the aqueous conversion of [Mn(C6H5N3)(H2O)5]²⁺ (octahedral, sextet, ligand bound by 1 ring N, protonated at ring N) to [Mn(C6H5N3)(H2O)4]²⁺ (trigonal bipyramidal, sextet, ligand bound by 1 ring N, protonated at ring N), balanced by liquid water; ligand, in any protonation state: benzotriazole | r2SCAN-D4/SMD//B3LYP-D4 with no outer waters (remark: not checked against measurements) | standard Gibbs energy change at 25 °C: 18.1 kJ/mol
aqueous conversion of [SbCl2(OH)(H2O)] (seesaw, singlet) to [SbCl2(OH)(H2O)2] (square pyramidal, singlet), H₂O(l) used to balance the equation | LC-ωPBE-D3(BJ)/SMD//B3LYP-D4 with no outer waters (remark: not checked against measurements) | standard Gibbs energy change at 25 °C: 12.0 kJ/mol
the aqueous conversion of [CeF(H2O)7]³⁺ (square antiprismatic, singlet) to [CeF(H2O)8]³⁺ (tricapped trigonal prismatic, singlet), balanced by liquid water | ωB97M-V/SMD//B3LYP-D4 with no outer waters (remark: not checked against measurements) | standard Gibbs energy change at 25 °C: 2.8 kJ/mol
aqueous conversion of [Fe(NH3)6]²⁺ (octahedral, quintet) to [Fe(NH3)6]²⁺ (octahedral, singlet) | r2SCAN-D4/SMD//B3LYP-D4 with no outer waters (remark: not checked against measurements) | standard Gibbs energy change at 25 °C: 35.7 kJ/mol
the aqueous conversion of [Ce(C10H12N2O8)(H2O)2]⁻ (distorted dodecahedral, doublet, ligand bound by 2 amine N and 4 carboxyl O) to [Ce(C10H12N2O8)(H2O)]⁻ (pentagonal bipyramidal, doublet, ligand bound by 2 amine N and 4 carboxyl O), balanced by liquid water; ligand, in any protonation state: ethylenediaminetetraacetate | PBE0-D3(BJ)/SMD//B3LYP-D4 with no outer waters (remark: not checked against measurements) | standard Gibbs energy change at 25 °C: -2.2 kJ/mol
aqueous conversion of [Sn(C6H6O7)(OH)2(H2O)2] (distorted octahedral, singlet, ligand bound by 1 alcohol O and 1 carboxyl O, protonated at carboxyl O ×2) to [Sn(C6H6O7)(OH)2(H2O)] (octahedral, singlet, ligand bound by 1 alcohol O and 2 carboxyl O, protonated at carboxyl O ×2), balanced by liquid water; ligand, in any protonation state: citrate | ωB97M-V/SMD//B3LYP-D4 with no outer waters (remark: not checked against measurements) | standard Gibbs energy change at 25 °C: 6.0 kJ/mol
aqueous conversion of [CrF(H2O)5]⁺ (octahedral, quintet) to [CrF(H2O)4]⁺ (square pyramidal, quintet), H₂O(l) used to balance the equation | PBE0-D3(BJ)/SMD//B3LYP-D4 with no outer waters (remark: not checked against measurements) | standard Gibbs energy change at 25 °C: -7.3 kJ/mol
aqueous conversion of [Hf(H2PO2)(OH)3(H2O)2] (distorted octahedral, singlet, ligand bound by 1 O) to [Hf(H2PO2)(OH)3(H2O)3] (pentagonal bipyramidal, singlet, ligand bound by 1 O), balanced by liquid water; ligand, in any protonation state: hypophosphite | LC-ωPBE-D3(BJ)/SMD//B3LYP-D4 with no outer waters (remark: not checked against measurements) | standard Gibbs energy change at 25 °C: 32.9 kJ/mol
aqueous conversion of [GaCl2(OH)(H2O)2] (trigonal bipyramidal, singlet) to [GaCl2(OH)(H2O)3] (octahedral, singlet), H₂O(l) used to balance the equation | ωB97M-V/SMD//B3LYP-D4 with no outer waters (remark: not checked against measurements) | standard Gibbs energy change at 25 °C: 16.6 kJ/mol
[MgCl(H2O)5]⁺(aq) → [MgCl(H2O)4]⁺(aq) step (octahedral → TBP, both in the singlet state), H₂O(l) used to balance the equation | PBE0-D3(BJ)/SMD//B3LYP-D4 with no outer waters (remark: not checked against measurements) | standard Gibbs energy change at 25 °C: 11.3 kJ/mol
the aqueous conversion of [Ce(H2PO4)(H2O)8]³⁺ (tricapped trigonal prismatic, singlet, ligand bound by 1 phosphoryl O, protonated at phosphoryl O ×2) to [Ce(H3PO4)(OH)(H2O)5]³⁺ (capped octahedral, singlet, ligand bound by 1 phosphoryl O, protonated at phosphoryl O ×3), balanced by liquid water; ligand, in any protonation state: phosphate | ωB97M-V/SMD//B3LYP-D4 with 12 explicit outer waters and a learned potential's vibrations (remark: not checked against measurements; unsure by about 10 kJ/mol) | standard Gibbs energy change at 25 °C: 0.0 kJ/mol
aqueous conversion of [SrCl(H2O)7]⁺ (square antiprismatic, singlet) to [SrCl(H2O)6]⁺ (pentagonal bipyramidal, singlet), H₂O(l) used to balance the equation | ωB97M-V/SMD//B3LYP-D4 with no outer waters (remark: not checked against measurements) | standard Gibbs energy change at 25 °C: -0.4 kJ/mol
the aqueous conversion of [CrCl2(OH)2(H2O)2]⁻ (octahedral, quartet) to [CrCl2(OH)2(H2O)]⁻ (square pyramidal, quartet), balanced by liquid water | r2SCAN-D4/SMD//B3LYP-D4 with no outer waters (remark: not checked against measurements) | standard Gibbs energy change at 25 °C: 21.4 kJ/mol
aqueous conversion of [Cu(NH2OH)2(H2O)]⁺ (T-shaped, singlet, ligand bound by 2 amine N, protonated at O on N ×2) to [Cu(NH2OH)2(H2O)2]⁺ (seesaw, singlet, ligand bound by 2 amine N, protonated at O on N ×2), balanced by liquid water; ligand, in any protonation state: hydroxylamine | ωB97M-V/SMD//B3LYP-D4 with no outer waters (remark: not checked against measurements) | standard Gibbs energy change at 25 °C: 16.8 kJ/mol
aqueous conversion of [BiCl3(H2O)3] (octahedral, singlet) to [BiCl3(H2O)5] (square antiprismatic, singlet), H₂O(l) used to balance the equation | ωB97M-V/SMD//B3LYP-D4 with 12 explicit outer waters and a learned potential's vibrations (remark: not checked against measurements; unsure by about 10 kJ/mol) | standard Gibbs energy change at 25 °C: 17.0 kJ/mol
aqueous conversion of [TiO(C2H3O2)(OH)3(H2O)]²⁻ (distorted octahedral, singlet, ligand bound by 1 carboxyl O) to [Ti(C2H3O2)(OH)5]²⁻ (octahedral, singlet, ligand bound by 1 carboxyl O), balanced by liquid water; ligand, in any protonation state: acetate | r2SCAN-D4/SMD//B3LYP-D4 with no outer waters (remark: not checked against measurements) | standard Gibbs energy change at 25 °C: 2.9 kJ/mol
aqueous conversion of [Co(C2H2O2S)(H2O)4] (octahedral, quartet, ligand bound by 1 carboxyl O and 1 thiol S) to [Co(C2H2O2S)(H2O)5] (octahedral, quartet, ligand bound by 1 thiol S), balanced by liquid water; ligand, in any protonation state: thioglycolate | PBE0-D3(BJ)/SMD//B3LYP-D4 with no outer waters (remark: not checked against measurements) | standard Gibbs energy change at 25 °C: 29.9 kJ/mol
aqueous conversion of [NbO(C6H4O2)(OH)2(H2O)]⁻ (distorted octahedral, singlet, ligand bound by 2 phenolic O) to [NbO(C6H4O2)(OH)2]⁻ (square pyramidal, singlet, ligand bound by 2 phenolic O), balanced by liquid water; ligand, in any protonation state: catecholate | PBE0-D3(BJ)/SMD//B3LYP-D4 with no outer waters (remark: not checked against measurements) | standard Gibbs energy change at 25 °C: -4.7 kJ/mol
the aqueous conversion of [MoO2(C4H4O5)(H2O)2] (distorted octahedral, singlet, ligand bound by 1 alcohol O and 1 carboxyl O, protonated at carboxyl O) to [MoO2(C4H5O5)(OH)] (octahedral, singlet, ligand bound by 1 alcohol OH and 2 carboxyl O, protonated at carboxyl O and coordinated alcohol O), balanced by liquid water; ligand, in any protonation state: L-malate | LC-ωPBE-D3(BJ)/SMD//B3LYP-D4 with no outer waters (remark: not checked against measurements) | standard Gibbs energy change at 25 °C: -11.0 kJ/mol
aqueous conversion of [NbOF4(H2O)]⁻ (distorted octahedral, singlet) to [NbOF4]⁻ (square pyramidal, singlet), H₂O(l) used to balance the equation | r2SCAN-D4/SMD//B3LYP-D4 with no outer waters (remark: not checked against measurements) | standard Gibbs energy change at 25 °C: 9.9 kJ/mol
aqueous conversion of [Ni(H2P2O7)(H2O)5] (octahedral, triplet, ligand bound by 1 phosphoryl O, protonated at phosphoryl O ×2) to [Ni(H2P2O7)(H2O)4] (octahedral, triplet, ligand bound by 2 phosphoryl O, protonated at phosphoryl O ×2), balanced by liquid water; ligand, in any protonation state: pyrophosphate | ωB97M-V/SMD//B3LYP-D4 with no outer waters (remark: not checked against measurements) | standard Gibbs energy change at 25 °C: -12.1 kJ/mol
the aqueous conversion of [Cu(CH4N2S)(H2O)3]⁺ (distorted tetrahedral, singlet, ligand bound by 1 S) to [Cu(CH4N2S)(H2O)]⁺ (linear, singlet, ligand bound by 1 S), balanced by liquid water; ligand, in any protonation state: thiourea | PBE0-D3(BJ)/SMD//B3LYP-D4 with no outer waters (remark: not checked against measurements) | standard Gibbs energy change at 25 °C: -7.6 kJ/mol
aqueous conversion of [CuBr(H2O)3] (distorted tetrahedral, singlet) to [CuBr(H2O)] (linear, singlet), H₂O(l) used to balance the equation | LC-ωPBE-D3(BJ)/SMD//B3LYP-D4 with no outer waters (remark: not checked against measurements) | standard Gibbs energy change at 25 °C: -20.7 kJ/mol
the aqueous conversion of [Fe(CN)5(H2O)]³⁻ (octahedral, singlet, ligand bound by 5 C) to [Fe(CN)5]³⁻ (square pyramidal, singlet, ligand bound by 5 C), balanced by liquid water; ligand, in any protonation state: cyanide | r2SCAN-D4/SMD//B3LYP-D4 with no outer waters (remark: not checked against measurements; a species may have a lower form) | standard Gibbs energy change at 25 °C: 29.6 kJ/mol